Simulation summary

With r2SCAN ΔSCF on r2SCAN+rVV10 geometries, we obtain for a V atom (in Cl2OV; bonded to O and 2 Cl, and to Si of the surface) of the adsorbed product of the step Si-H* + VOCl3 → Si-VOCl2* + HCl on Si(100)-(2×1), with one H on each dimer atom (coverage 0.85 per nm²) (remark: not checked against measurements; the product may have lower forms; less sure for a transition metal in a compound) an initial-state contribution to the V 2p3/2 core-level shift relative to V bonded to O and 3 Cl in gaseous VOCl3 of -1.47 eV.